DFT results

## V$_2$TaMn$_3$ [P4/mmm, no. 123]
MACE-MPA-0 (machine-learned potential) results
lowest Γ-point phonon frequency excluding acoustic modes (imaginary reported as negative): 94.37 1/cm

## tetragonal MgF$_2$, -3% biaxial strain parallel to (001)
r²SCAN results
lowest Γ-point phonon frequency excluding acoustic modes (imaginary reported as negative): 43.61 1/cm

## Mg$_2$Cd$_2$Zn$_3$S$_7$ [Cm, no. 8]
MACE-MPA-0 (machine-learned potential) results
lowest Γ-point phonon frequency excluding acoustic modes (imaginary reported as negative): 36.87 1/cm

## Ti2Sn2S5Se3 [P3m1]
PET-OMat-S+D3(BJ) (machine-learned potential) results
lowest Γ-point phonon frequency excluding acoustic modes (imaginary reported as negative): 17.45 1/cm

## Sc$_3$In$_3$Sb$_2$S$_4$ [P$\bar{1}$, no. 2]
PET-OMat-S (machine-learned potential) results
lowest Γ-point phonon frequency excluding acoustic modes (imaginary reported as negative): -43.51 1/cm

## TaWN$_2$ [P$\bar{6}$m2, no. 187], -1.2% biaxial strain parallel to (0001)
PBEsol results
lowest Γ-point phonon frequency excluding acoustic modes (imaginary reported as negative): 134.0 1/cm

## Nb$_2$Co$_3$NiSi$_6$ [R3m, no. 160]
MACE-MPA-0 (machine-learned potential) results
lowest Γ-point phonon frequency excluding acoustic modes (imaginary reported as negative): 70.64 1/cm

## InAl$_4$N$_2$As$_3$ [R3m, no. 160]
PET-OMat-S (machine-learned potential) results
lowest Γ-point phonon frequency excluding acoustic modes (imaginary reported as negative): 39.30 1/cm

## Cr4Mo [R-3m]
PET-OMat-S (machine-learned potential) results
lowest Γ-point phonon frequency excluding acoustic modes (imaginary reported as negative): 232.6 1/cm

## In$_4$P$_2$AsSb [P3m1, no. 156]
PBEsol results
lowest Γ-point phonon frequency excluding acoustic modes (imaginary reported as negative): 27.33 1/cm

## PbMo$_6$C$_3$Ge$_4$ [R3m, no. 160]
PET-MAD-S 1.6 (machine-learned potential) results
lowest Γ-point phonon frequency excluding acoustic modes (imaginary reported as negative): -46.68 1/cm

## CaIrGaSn [Cmc2$_1$, no. 36]
PBEsol results
lowest Γ-point phonon frequency excluding acoustic modes (imaginary reported as negative): 80.23 1/cm